Task: estimate the r2SCAN+D3(BJ) result for SO3 (space group Ama2) (remark: doubtful).
Answer: hole mass (harmonic mean over directions) 3.072 m_e